DFT results

At the DFT-PBEsol level, ordered PbS0.25Se0.5Te0.25 [P4mm] (remark: doubtful: the gap is so narrow that the bands may be inverted) shows a conduction-band effective mass of 0.22 mₑ.
At the TASK level, C2H7NS [Cc] (at 4.5 GPa) shows a conduction-band effective mass of 2.42 mₑ.